Relaxed structures from a DFT study of interstitial H near the interface of HfO2 on In-terminated InAs(001)

They can include metastable forms and reference structures, such as a clean host or a free molecule. Learned potentials proposed many of the starting structures, and made any amorphous part.

A periodic cell (As40H3Hf42In48O95, net moment 1 μB), relaxed in r2SCAN:
228
Lattice="12.2171 0 0 0 12.2171 0 -0.5656 0.4822 28.2393" pbc="T T T"
O 0.868 0.721 0.042
In 12.023 2.748 0.241
In 5.896 3.244 0.216
In 8.617 6.875 0.397
In 9.292 11.884 0.436
In 2.859 0.099 0.723
In 2.761 6.508 0.792
As 10.664 7.954 1.601
As 1.204 4.61 1.716
As 7.378 4.886 1.702
As 10.364 1.598 1.847
As 7.355 10.772 1.775
As 4.561 1.66 1.927
As 4.539 8.021 1.869
As 1.308 10.678 2.027
In 11.903 6.216 3.204
In 9.024 9.273 3.244
In 2.892 3.224 3.256
In 8.855 3.281 3.269
In 5.977 0.093 3.432
In 12 0.119 3.364
In 5.908 6.32 3.367
In 2.898 9.264 3.509
As 1.354 1.692 4.81
As 10.444 4.718 4.821
As 4.348 4.769 4.841
As 1.272 7.662 4.833
As 7.452 1.708 4.889
As 7.494 7.81 4.854
As 10.444 10.826 4.868
As 4.426 10.836 4.972
In 12.033 3.206 6.334
In 12.012 9.271 6.336
In 2.841 0.174 6.389
In 8.964 0.151 6.41
In 5.872 3.228 6.367
In 2.809 6.229 6.415
In 8.956 6.249 6.383
In 5.971 9.298 6.438
As 4.339 1.719 7.917
As 10.534 1.668 7.886
As 7.394 4.757 7.902
As 4.381 7.765 7.899
As 10.495 7.764 7.903
As 1.351 10.784 7.869
As 1.271 4.738 7.954
As 7.48 10.827 7.979
In 8.992 3.235 9.343
In 2.878 9.284 9.447
In 12.027 12.289 9.384
In 5.861 12.367 9.397
In 2.818 3.232 9.469
In 5.876 6.271 9.466
In 12.001 6.306 9.502
In 9.003 9.246 9.495
As 7.451 1.704 10.806
As 1.267 1.65 10.911
As 4.295 4.817 11.01
As 10.406 4.786 10.964
As 7.408 7.763 11.034
As 10.646 10.693 10.982
As 4.419 10.794 10.964
As 1.331 7.828 11.051
In 8.937 12.244 12.185
In 5.989 3.297 12.312
In 11.917 3.182 12.387
In 2.824 12.336 12.374
In 8.915 6.264 12.609
In 5.961 9.34 12.606
In 2.785 6.322 12.652
In -0.02 9.35 12.775
As 4.501 1.656 13.659
As 10.216 1.672 13.731
As 7.74 10.776 13.946
As 1.232 4.58 14.021
As 7.338 4.678 14.129
As 10.57 7.65 14.172
As 4.29 7.95 14.173
As 1.508 11.059 14.246
In 6.016 12.345 15.105
In 3.091 3.151 15.216
In 11.809 0.423 15.322
In 8.522 2.712 15.497
In 11.51 5.538 15.514
In 5.596 6.093 15.48
In 9.429 9.397 15.765
In 3.234 9.725 15.941
O 3.919 4.894 16.042
O 11.066 10.789 16.046
O 10.06 4.134 16.127
O 5.157 10.811 16.212
O 6.69 1.692 16.432
O 2.718 1.698 16.592
O -0.152 2.012 16.776
H 8.163 9.322 16.932
O 9.423 1.69 17.186
O 1.561 9.251 17.305
O 5.613 6.328 17.634
O 10.872 8.36 17.57
O 11.775 5.376 17.683
O 8.424 6.543 17.661
Hf -0.263 10.118 17.747
Hf 10.698 3.228 17.828
O 4.139 9.053 17.797
Hf 1.45 1.709 18.008
Hf 3.864 5.278 18.049
Hf 5.686 10.364 18.166
Hf 5.843 1.811 18.265
O 4.689 3.348 18.285
O 0.778 11.951 18.261
O 2.271 3.901 18.533
Hf 10.229 6.721 18.515
O 7.531 11.403 18.525
O 4.905 12.285 18.48
O 2.292 6.524 18.643
O 10.114 10.894 18.617
Hf 9.081 0.496 18.804
Hf 7.058 6.807 18.994
O 6.912 8.886 18.999
Hf 2.575 8.676 19.066
O 0.098 3.103 19.197
O 9.738 4.602 19.151
O 7.549 2.033 19.268
Hf 0.765 5.174 19.421
O 10.018 2.135 19.642
O 2.581 1.276 19.666
O 0.459 9.641 19.684
Hf 8.638 9.96 19.725
O 2.896 10.595 19.741
O 9.017 7.782 19.869
O 4.352 5.103 20.033
O 11.752 6.854 19.986
O 7.216 5.075 20.072
Hf 3.456 3.216 20.223
O 4.371 7.89 20.153
O 5.334 10.454 20.23
Hf 8.457 3.51 20.322
O 5.034 1.897 20.415
Hf 1.221 11.53 20.377
Hf 4.234 12.124 20.446
O 11.712 12.542 20.543
O 8.988 11.85 20.748
O 2.129 4.914 20.971
O 1.869 7.853 20.991
Hf 11.529 2.381 21.096
O 10.227 9.532 21.247
Hf -0.041 8.421 21.296
O -0.3 4.538 21.397
Hf 3.46 6.511 21.382
O 6.872 7.302 21.473
Hf 5.609 8.902 21.481
O 7.669 9.765 21.691
O 1.234 2.526 21.8
O 2.652 12.18 21.82
O 5.803 12.349 21.885
O 9.714 3.231 21.99
O 6.962 3.289 22.024
O 8.867 5.84 22.031
Hf 8.868 7.951 22.008
Hf 10.573 11.515 22.071
O 0.389 10.529 22.153
O 3.724 2.929 22.27
Hf 6.891 5.306 22.332
O 4.986 5.62 22.506
Hf 5.501 1.965 22.581
O 11.189 1.169 22.703
O 10.82 7.431 22.663
O 4.199 8.075 22.749
Hf 10.552 5.097 22.805
Hf 1.404 4.474 22.869
Hf 7.152 11.407 23.132
Hf 2.319 1.468 23.206
H 0.815 8.26 23.247
O 5.581 10.107 23.222
O 2.711 5.899 23.29
O 9.034 12.253 23.416
O 0.077 5.639 23.838
Hf 9.83 1.946 23.971
O 8.569 8.042 23.974
O 10.841 10.621 24.039
O 4.079 1.064 24.085
O 6.693 1.063 24.07
O 11.09 3.513 24.126
O 1.013 0.437 24.343
O 1.87 3.17 24.308
O 6.851 5.34 24.344
Hf 0.722 10.632 24.34
Hf 4.497 6.145 24.415
Hf 4.248 9.256 24.532
O 9.815 5.73 24.681
O 0.37 8.58 24.723
O 2.736 10.588 24.688
Hf 10.54 7.795 24.814
O 8.382 3.025 24.879
O 7.745 10.533 24.942
O 5.732 7.808 25.051
O 3.158 7.656 25.243
O 4.118 4.535 25.4
O 10.632 0.949 25.52
Hf 9.599 11.201 25.635
Hf 11.578 4.802 25.715
Hf 7.443 8.59 25.707
Hf 6.996 1.818 25.93
Hf 8.237 4.868 25.881
O 9.686 9.131 26.032
O 5.041 10.428 26.035
Hf 3.91 12.248 25.98
Hf 1.352 7.347 26.14
O 1.367 5.327 26.2
Hf 0.329 0.996 26.297
Hf 2.532 3.653 26.285
O 11.521 6.815 26.259
O 0.229 11.101 26.306
O 2.42 1.435 26.491
O 8.21 0.483 26.63
O 0.26 3.115 26.566
O 8.091 6.764 26.594
O 5.274 1.252 26.679
O 6.897 3.633 26.958
O 10.022 4.333 26.963
H 2.889 6.71 27.424
O 6.911 8.895 27.653
O 10.086 11.178 27.65
O 1.012 8.439 27.768
O 3.493 11.478 27.838
O 3.379 4.058 27.974
In -0.407 10.014 28.167
In 5.166 10.1 28.203

A periodic cell (As40H3Hf42In48O95, charge +1), relaxed in r2SCAN:
228
Lattice="12.2171 0 0 0 12.2171 0 -0.5656 0.4822 28.2393" pbc="T T T"
O 0.916 0.709 0.043
In 12.054 2.758 0.245
In 5.906 3.232 0.217
In 8.61 6.864 0.41
In 9.311 11.88 0.415
In 2.873 0.061 0.791
In 2.766 6.522 0.878
As 10.663 7.946 1.601
As 1.208 4.605 1.742
As 7.375 4.877 1.706
As 10.378 1.599 1.826
As 7.374 10.787 1.772
As 4.572 1.657 1.938
As 4.564 8.038 1.89
As 1.297 10.658 2.06
In 11.898 6.219 3.221
In 9.029 9.276 3.246
In 2.903 3.215 3.277
In 8.866 3.277 3.265
In 5.994 0.096 3.443
In 11.995 0.128 3.377
In 5.92 6.315 3.384
In 2.91 9.26 3.541
As 1.355 1.691 4.818
As 10.444 4.715 4.825
As 4.351 4.771 4.848
As 1.275 7.658 4.843
As 7.467 1.712 4.892
As 7.502 7.814 4.857
As 10.443 10.828 4.87
As 4.437 10.845 4.98
In 12.035 3.207 6.341
In 12.013 9.274 6.339
In 2.844 0.175 6.397
In 8.967 0.151 6.418
In 5.88 3.229 6.37
In 2.811 6.226 6.426
In 8.959 6.25 6.387
In 5.976 9.297 6.444
As 4.343 1.723 7.916
As 10.535 1.67 7.889
As 7.396 4.759 7.902
As 4.382 7.767 7.9
As 10.495 7.768 7.903
As 1.352 10.784 7.869
As 1.27 4.739 7.958
As 7.481 10.828 7.982
In 8.992 3.238 9.343
In 2.877 9.285 9.446
In 12.027 12.289 9.381
In 5.861 12.369 9.395
In 2.821 3.235 9.467
In 5.875 6.271 9.465
In 11.999 6.309 9.501
In 9.002 9.247 9.495
As 7.447 1.708 10.803
As 1.265 1.653 10.904
As 4.295 4.82 11.008
As 10.402 4.793 10.961
As 1.329 7.831 11.048
As 7.407 7.763 11.031
As 10.646 10.693 10.98
As 4.416 10.799 10.96
In 8.944 12.256 12.171
In 5.987 3.301 12.31
In 11.916 3.187 12.372
In 2.821 12.342 12.365
In 2.781 6.324 12.642
In 8.913 6.269 12.608
In 5.948 9.333 12.591
In -0.026 9.347 12.77
As 4.487 1.669 13.657
As 10.207 1.689 13.722
As 7.712 10.799 13.923
As 1.231 4.58 14.01
As 7.329 4.685 14.129
As 10.558 7.659 14.176
As 4.281 7.953 14.169
As 1.502 11.066 14.234
In 5.992 12.357 15.103
In 3.082 3.16 15.222
In 11.806 0.436 15.293
In 8.511 2.719 15.489
In 11.51 5.532 15.494
In 5.581 6.095 15.474
In 9.375 9.455 15.69
In 3.221 9.733 15.921
O 11.042 10.807 16.023
O 10.056 4.135 16.125
O 3.9 4.908 16.057
O 5.148 10.812 16.213
O 6.679 1.697 16.434
O 2.742 1.71 16.613
O -0.146 2.015 16.767
H 8.21 9.336 16.96
O 9.419 1.685 17.179
O 1.554 9.267 17.288
O 5.595 6.348 17.635
O 8.409 6.536 17.624
O 10.887 8.361 17.575
O 11.779 5.363 17.674
Hf -0.284 10.123 17.705
Hf 10.698 3.22 17.813
O 4.108 9.065 17.802
Hf 1.449 1.701 18.006
Hf 3.848 5.308 18.056
Hf 5.668 10.37 18.161
Hf 5.828 1.822 18.259
O 4.689 3.376 18.304
O 0.777 11.956 18.271
O 2.266 3.926 18.536
Hf 10.216 6.71 18.458
O 7.516 11.402 18.526
O 4.892 12.292 18.482
O 10.107 10.905 18.612
O 2.275 6.555 18.71
Hf 9.069 0.502 18.795
Hf 7.061 6.803 18.973
O 6.884 8.879 18.99
O 9.733 4.597 19.138
Hf 2.559 8.696 19.057
O 0.096 3.088 19.199
O 7.541 2.035 19.257
Hf 0.748 5.152 19.425
O 10.012 2.128 19.638
O 0.458 9.633 19.644
O 2.574 1.295 19.677
Hf 8.619 9.96 19.694
O 9.006 7.767 19.84
O 2.883 10.599 19.753
O 11.731 6.856 19.939
O 4.346 5.138 20.037
O 7.214 5.075 20.062
Hf 3.472 3.234 20.21
O 4.289 7.937 20.185
O 5.321 10.46 20.23
Hf 8.455 3.508 20.311
O 5.038 1.898 20.411
Hf 1.213 11.534 20.376
Hf 4.228 12.132 20.448
O 11.692 12.523 20.552
O 8.973 11.847 20.759
O 2.127 4.905 20.978
Hf 11.518 2.37 21.093
O 1.779 7.856 21.169
Hf -0.116 8.416 21.179
O 10.194 9.537 21.208
O -0.314 4.55 21.379
Hf 3.431 6.522 21.399
O 6.846 7.301 21.451
Hf 5.589 8.911 21.482
O 7.653 9.754 21.675
O 1.205 2.527 21.825
O 2.637 12.187 21.825
O 5.81 12.346 21.88
O 9.714 3.23 21.985
O 6.962 3.293 22.013
O 8.855 5.846 22.034
Hf 8.841 7.948 21.977
O 0.378 10.492 22.139
Hf 10.56 11.492 22.062
O 3.726 2.923 22.259
Hf 6.868 5.307 22.308
O 4.958 5.609 22.504
Hf 5.512 1.96 22.575
O 10.836 7.463 22.627
O 11.163 1.154 22.698
Hf 10.535 5.081 22.797
O 4.204 8.067 22.777
Hf 1.393 4.478 22.863
Hf 7.162 11.398 23.123
Hf 2.343 1.492 23.203
O 5.582 10.113 23.221
O 2.684 5.925 23.313
O 9.074 12.185 23.466
O 0.065 5.645 23.816
H 1.062 7.935 23.806
O 8.567 8.043 23.95
O 6.732 1.063 24.05
Hf 9.844 1.928 23.995
O 4.106 1.068 24.076
O 11.074 3.522 24.137
O 10.865 10.467 24.055
O 0.999 0.45 24.306
O 1.874 3.188 24.303
O 6.842 5.346 24.325
Hf 0.761 10.692 24.309
Hf 4.505 6.15 24.415
O 0.588 8.468 24.472
Hf 4.271 9.263 24.551
O 9.823 5.777 24.671
Hf 10.523 7.83 24.741
O 2.753 10.596 24.675
O 8.395 3.032 24.874
O 7.736 10.516 24.942
O 5.738 7.807 25.059
O 3.17 7.664 25.279
O 4.108 4.546 25.401
O 10.659 0.916 25.515
Hf 9.602 11.168 25.61
Hf 11.57 4.834 25.711
Hf 7.449 8.581 25.728
Hf 7.012 1.82 25.919
Hf 8.227 4.876 25.872
O 9.665 9.101 26.029
O 5.05 10.437 26.045
Hf 3.928 12.261 25.988
O 1.353 5.317 26.247
O 11.577 6.903 26.176
Hf 1.413 7.315 26.229
Hf 0.349 0.985 26.316
Hf 2.536 3.641 26.284
O 0.265 11.057 26.271
O 2.421 1.439 26.429
O 0.237 3.105 26.549
O 8.226 0.482 26.608
O 8.068 6.753 26.603
O 5.287 1.268 26.677
O 6.906 3.637 26.946
O 10.025 4.388 26.949
H 2.873 6.682 27.489
O 10.108 11.173 27.622
O 6.913 8.896 27.66
O 1.031 8.444 27.805
O 3.498 11.497 27.838
O 3.389 4.033 27.968
In -0.408 10.01 28.196
In 5.179 10.114 28.219

A periodic cell (As40H3Hf42In48O95, charge -1), relaxed in r2SCAN:
228
Lattice="12.2171 0 0 0 12.2171 0 -0.5656 0.4822 28.2393" pbc="T T T"
O 0.869 0.667 0.011
In 12.044 2.656 0.238
In 5.887 3.211 0.222
In 8.627 6.873 0.376
In 9.291 11.862 0.423
In 2.849 0.077 0.694
In 2.786 6.455 0.821
As 10.674 7.95 1.586
As 1.202 4.564 1.72
As 7.383 4.87 1.689
As 7.354 10.747 1.767
As 4.552 1.625 1.928
As 10.362 1.565 1.858
As 4.55 7.996 1.886
As 1.308 10.657 2.025
In 11.903 6.197 3.18
In 9.027 9.249 3.232
In 2.89 3.197 3.26
In 8.857 3.268 3.259
In 5.982 0.067 3.426
In 12.004 0.089 3.368
In 5.923 6.297 3.37
In 2.897 9.245 3.505
As 1.353 1.669 4.818
As 4.351 4.749 4.841
As 10.448 4.705 4.816
As 1.27 7.64 4.827
As 7.455 1.69 4.884
As 7.501 7.796 4.86
As 10.44 10.801 4.87
As 4.429 10.817 4.973
In 12.035 3.195 6.332
In 12.014 9.249 6.333
In 8.966 0.135 6.409
In 2.846 0.156 6.391
In 5.876 3.209 6.364
In 2.809 6.213 6.411
In 8.963 6.233 6.382
In 5.973 9.283 6.441
As 4.34 1.708 7.919
As 10.537 1.656 7.885
As 7.395 4.742 7.898
As 10.499 7.748 7.908
As 4.378 7.752 7.9
As 1.351 10.767 7.866
As 1.27 4.727 7.959
As 7.481 10.815 7.985
In 8.998 3.228 9.342
In -0.181 12.281 9.382
In 5.864 12.361 9.402
In 2.822 3.224 9.474
In 5.875 6.255 9.463
In 12.002 6.295 9.515
In 9.009 9.233 9.499
In 2.875 9.274 9.452
As 7.455 1.703 10.806
As 1.268 1.643 10.916
As 4.293 4.814 11.016
As 10.399 4.778 10.974
As 7.405 7.747 11.027
As 10.65 10.691 10.978
As 4.409 10.799 10.965
As 1.331 7.823 11.06
In 8.931 12.234 12.186
In 5.995 3.299 12.316
In 11.916 3.174 12.396
In 2.829 12.346 12.398
In 8.893 6.248 12.626
In 5.962 9.341 12.588
In 2.777 6.314 12.671
In -0.018 9.359 12.78
As 4.525 1.657 13.675
As 10.219 1.656 13.734
As 7.764 10.728 13.925
As 1.234 4.563 14.024
As 7.314 4.677 14.159
As 10.566 7.649 14.157
As 4.296 7.959 14.162
As 1.508 11.063 14.262
In 6.059 12.308 15.074
In 3.151 3.193 15.23
In 11.804 0.423 15.353
In 8.534 2.701 15.5
In 11.511 5.554 15.503
In 5.567 6.112 15.516
In 9.466 9.339 15.832
In 3.248 9.72 15.946
O 3.823 5.006 16.025
O 11.069 10.777 16.044
O 10.054 4.159 16.117
O 5.174 10.802 16.198
O 6.78 1.588 16.421
O 2.718 1.704 16.55
O -0.157 2.06 16.761
H 8.108 9.363 16.891
O 9.45 1.721 17.201
O 1.566 9.228 17.309
O 10.849 8.376 17.551
O 11.77 5.423 17.666
O 5.609 6.346 17.666
O 8.428 6.593 17.678
Hf 10.694 3.284 17.834
O 4.157 9.073 17.806
Hf -0.247 10.129 17.756
O 4.936 3.415 17.933
Hf 1.453 1.766 17.959
Hf 3.938 5.172 18.09
Hf 5.878 1.81 18.226
Hf 5.706 10.387 18.157
O 0.759 11.964 18.182
O 7.538 11.44 18.535
O 4.892 12.29 18.468
O 2.337 3.8 18.55
O 2.32 6.481 18.636
Hf 10.23 6.753 18.557
O 10.114 10.905 18.611
Hf 9.098 0.522 18.812
Hf 7.059 6.85 19.008
O 6.939 8.923 19
O 9.725 4.65 19.149
Hf 2.588 8.678 19.062
O 0.095 3.188 19.184
O 7.545 2.051 19.291
Hf 0.784 5.285 19.383
O 2.487 1.198 19.638
O 10.01 2.199 19.645
O 0.458 9.672 19.685
Hf 8.65 9.989 19.746
O 2.884 10.588 19.748
O 9.031 7.822 19.895
O 11.774 6.859 20.007
O 4.294 4.919 20.083
O 7.214 5.127 20.093
O 4.434 7.82 20.135
O 5.326 10.445 20.223
Hf 8.441 3.546 20.328
Hf 1.216 11.616 20.305
O 4.889 1.96 20.375
Hf 3.191 3.139 20.421
Hf 4.23 12.122 20.422
O 11.694 0.411 20.464
O 8.998 11.89 20.738
O 1.898 7.85 20.933
O 2.061 4.97 20.992
Hf 11.527 2.439 21.066
O 10.24 9.574 21.269
Hf 3.472 6.487 21.364
Hf 0.049 8.54 21.402
O -0.299 4.517 21.481
O 6.903 7.344 21.508
Hf 5.611 8.908 21.488
O 1.355 2.554 21.69
O 7.676 9.805 21.702
O 2.665 12.211 21.799
O 5.822 12.397 21.818
O 6.943 3.321 22.009
O 9.691 3.262 21.994
O 8.89 5.886 22.041
Hf 8.918 7.996 22.043
O 0.342 10.696 22.062
Hf 10.588 11.579 22.053
O 3.729 2.981 22.401
Hf 6.91 5.347 22.352
O 5.005 5.669 22.513
Hf 5.493 1.997 22.557
O 11.233 1.232 22.681
O 10.867 7.487 22.725
O 4.172 8.099 22.721
Hf 10.553 5.133 22.84
Hf 1.383 4.5 22.915
H 1.073 8.779 23.036
Hf 7.144 11.429 23.108
Hf 2.296 1.423 23.238
O 5.564 10.135 23.216
O 2.717 5.898 23.282
O 9.033 12.295 23.388
O 0.076 5.668 23.898
O 6.664 1.084 24.041
Hf 9.833 1.968 23.955
O 8.56 8.042 23.995
O 10.845 10.64 24.009
O 4.052 1.006 24.076
O 11.091 3.525 24.132
Hf 0.722 10.449 24.227
O 1.789 3.128 24.309
O 1.011 12.557 24.31
O 6.849 5.316 24.358
Hf 4.468 6.13 24.429
Hf 4.213 9.231 24.51
O 9.798 5.704 24.712
O 2.729 10.571 24.712
O 8.376 3.012 24.879
Hf 10.53 7.774 24.918
O 7.745 10.553 24.91
O 5.709 7.791 25.03
O 0.191 8.651 25.09
O 3.114 7.638 25.254
O 4.086 4.505 25.388
O 10.63 0.944 25.494
Hf 9.609 11.202 25.62
Hf 7.413 8.613 25.689
Hf 11.565 4.763 25.756
Hf 6.983 1.796 25.919
Hf 8.232 4.849 25.897
O 5.046 10.379 26.026
Hf 3.891 12.194 25.96
O 9.62 9.14 26.062
Hf 0.336 0.914 26.235
O 1.36 5.301 26.216
Hf 1.3 7.342 26.196
Hf 2.505 3.621 26.287
O 0.238 11.084 26.305
O 11.472 6.729 26.367
O 2.419 1.397 26.47
O 8.211 0.471 26.619
O 0.263 3.078 26.579
O 8.076 6.762 26.581
O 5.274 1.192 26.657
O 6.874 3.6 26.959
O 9.994 4.272 26.98
H 2.906 6.671 27.451
O 6.897 8.88 27.65
O 10.098 11.181 27.64
O 3.485 11.438 27.834
O 1.021 8.386 27.872
O 3.369 4.002 27.973
In -0.366 10.023 28.116
In 5.152 10.071 28.196

A periodic cell (As40H3Hf42In48O95, net moment 1 μB), relaxed in r2SCAN:
228
Lattice="12.2171 0 0 0 12.2171 0 -0.5656 0.4822 28.2393" pbc="T T T"
O 0.851 0.663 0.015
In 12.021 2.656 0.224
In 5.886 3.212 0.201
In 8.628 6.872 0.37
In 9.293 11.858 0.418
In 2.856 0.099 0.653
In 2.786 6.452 0.816
As 10.675 7.95 1.584
As 1.197 4.56 1.711
As 7.376 4.87 1.682
As 7.353 10.747 1.766
As 4.556 1.627 1.92
As 10.356 1.563 1.861
As 4.549 7.997 1.883
As 1.32 10.673 2.005
In 2.884 3.193 3.25
In 11.906 6.196 3.173
In 9.029 9.25 3.228
In 8.85 3.27 3.251
In 5.983 0.066 3.424
In 12.004 0.086 3.359
In 5.92 6.296 3.364
In 2.903 9.257 3.493
As 1.349 1.669 4.813
As 4.345 4.748 4.83
As 10.444 4.708 4.808
As 1.273 7.65 4.813
As 7.451 1.693 4.88
As 7.498 7.795 4.853
As 10.44 10.803 4.867
As 4.428 10.822 4.972
In 12.03 3.197 6.329
In 12.014 9.249 6.332
In 8.963 0.136 6.409
In 2.842 0.16 6.394
In 5.872 3.213 6.364
In 2.811 6.218 6.407
In 8.964 6.234 6.383
In 5.976 9.28 6.441
As 4.334 1.716 7.915
As 10.531 1.661 7.88
As 1.266 4.735 7.948
As 7.39 4.748 7.892
As 4.373 7.757 7.896
As 10.497 7.751 7.904
As 1.345 10.771 7.864
As 7.477 10.817 7.982
In 8.995 3.232 9.347
In -0.187 12.285 9.388
In 5.858 12.364 9.405
In 2.82 3.233 9.479
In 5.873 6.259 9.47
In 11.999 6.296 9.523
In 9.007 9.235 9.505
In 2.868 9.277 9.458
As 7.445 1.711 10.802
As 1.265 1.651 10.911
As 4.285 4.825 11.015
As 10.393 4.782 10.974
As 7.402 7.752 11.025
As 10.645 10.695 10.978
As 4.401 10.804 10.96
As 1.323 7.827 11.06
In 8.916 12.235 12.196
In 5.991 3.308 12.324
In 11.916 3.178 12.406
In 2.821 12.349 12.408
In 8.886 6.25 12.635
In 5.956 9.348 12.594
In 2.769 6.321 12.687
In -0.025 9.365 12.794
As 4.519 1.664 13.672
As 10.215 1.659 13.73
As 7.755 10.726 13.927
As 1.234 4.563 14.029
As 7.312 4.681 14.162
As 10.563 7.649 14.155
As 4.294 7.965 14.161
As 1.499 11.066 14.265
In 6.051 12.312 15.081
In 3.16 3.198 15.249
In 11.788 0.428 15.37
In 8.532 2.696 15.511
In 11.506 5.551 15.509
In 5.567 6.12 15.525
In 9.484 9.31 15.877
O 3.819 5.019 16.023
In 3.247 9.722 15.956
O 11.072 10.773 16.044
O 10.049 4.156 16.117
O 5.167 10.804 16.195
O 6.784 1.588 16.419
O 2.724 1.698 16.551
O -0.15 2.066 16.757
H 8.078 9.369 16.866
O 9.461 1.712 17.198
O 1.569 9.228 17.31
O 10.844 8.375 17.543
O 11.77 5.42 17.666
O 5.611 6.349 17.667
O 8.43 6.597 17.675
Hf 10.697 3.283 17.838
O 4.161 9.071 17.806
Hf -0.239 10.134 17.762
O 4.943 3.421 17.915
Hf 1.457 1.767 17.961
Hf 3.94 5.174 18.097
Hf 5.877 1.815 18.231
Hf 5.71 10.387 18.158
O 0.757 11.964 18.178
O 2.343 3.796 18.55
O 7.541 11.439 18.534
O 4.895 12.29 18.465
O 2.32 6.48 18.637
Hf 10.23 6.748 18.561
O 10.114 10.899 18.609
Hf 9.101 0.519 18.814
Hf 7.062 6.851 19.009
O 6.942 8.923 19
O 9.727 4.652 19.149
Hf 2.594 8.676 19.066
O 0.099 3.187 19.184
O 7.549 2.052 19.287
Hf 0.787 5.285 19.387
O 2.486 1.196 19.64
O 10.013 2.201 19.642
O 0.46 9.671 19.687
O 2.885 10.589 19.745
Hf 8.651 9.988 19.751
O 9.032 7.819 19.895
O 11.775 6.859 20.005
O 4.297 4.915 20.084
O 7.216 5.126 20.092
O 4.434 7.818 20.134
O 5.327 10.445 20.22
Hf 8.443 3.545 20.329
Hf 1.219 11.615 20.311
O 4.891 1.963 20.366
Hf 3.189 3.137 20.425
Hf 4.232 12.122 20.419
O 11.694 0.409 20.462
O 9 11.89 20.738
O 1.9 7.847 20.935
O 2.063 4.968 20.995
Hf 11.53 2.436 21.067
O 10.242 9.572 21.271
Hf 3.474 6.486 21.369
Hf 0.051 8.538 21.405
O -0.296 4.516 21.48
O 6.904 7.342 21.507
Hf 5.612 8.907 21.487
O 1.357 2.552 21.694
O 7.678 9.803 21.703
O 2.669 12.208 21.8
O 5.823 12.398 21.815
O 6.946 3.32 22.006
O 9.694 3.258 21.995
O 8.892 5.883 22.041
Hf 8.92 7.993 22.044
O 0.345 10.696 22.064
Hf 10.59 11.577 22.055
O 3.733 2.974 22.403
Hf 6.911 5.347 22.35
O 5.006 5.666 22.517
Hf 5.499 1.996 22.555
O 11.239 1.228 22.681
O 10.868 7.484 22.726
O 4.172 8.097 22.72
Hf 10.556 5.131 22.84
Hf 1.385 4.496 22.919
H 1.076 8.777 23.038
Hf 7.145 11.427 23.105
Hf 2.3 1.42 23.238
O 5.564 10.134 23.213
O 2.721 5.891 23.287
O 9.034 12.294 23.389
O 0.079 5.667 23.9
O 6.664 1.082 24.04
Hf 9.835 1.967 23.952
O 8.562 8.037 23.996
O 10.848 10.639 24.01
O 4.051 1.004 24.084
O 11.097 3.522 24.131
Hf 0.725 10.446 24.228
O 1.798 3.125 24.315
O 1.017 12.558 24.317
O 6.852 5.312 24.359
Hf 4.47 6.126 24.434
Hf 4.214 9.228 24.507
O 9.801 5.699 24.714
O 2.732 10.569 24.714
O 8.379 3.008 24.881
Hf 10.532 7.772 24.919
O 7.746 10.55 24.906
O 5.71 7.788 25.029
O 0.192 8.65 25.091
O 3.117 7.635 25.256
O 4.092 4.506 25.408
O 10.628 0.943 25.495
Hf 9.608 11.199 25.616
Hf 7.414 8.612 25.685
Hf 11.57 4.761 25.755
Hf 6.984 1.793 25.917
Hf 8.232 4.848 25.891
O 5.052 10.38 26.02
Hf 3.897 12.189 25.956
O 9.621 9.138 26.062
Hf 0.329 0.911 26.233
O 1.363 5.3 26.218
Hf 1.302 7.341 26.193
Hf 2.504 3.619 26.291
O 0.24 11.082 26.306
O 11.474 6.726 26.367
O 2.42 1.387 26.5
O 8.209 0.466 26.62
O 0.268 3.075 26.58
O 8.078 6.76 26.58
O 5.274 1.195 26.66
O 6.877 3.598 26.959
O 10.001 4.265 26.984
H 2.917 6.668 27.453
O 10.099 11.176 27.641
O 6.899 8.88 27.65
O 3.495 11.43 27.835
O 1.023 8.382 27.873
O 3.357 3.991 27.99
In -0.364 10.02 28.106
In 5.155 10.068 28.187
